[PBEsol+SOC] BaS (P6₃/mmc): calculated minimum direct energy gap = 2.064 eV [lab value: BaS (phase not stated): smallest direct gap = 3.94 eV (2 K, at X)]
[HSE06] NaZrPO₅ (C2/c): calculated minimum direct energy gap = 5.959 eV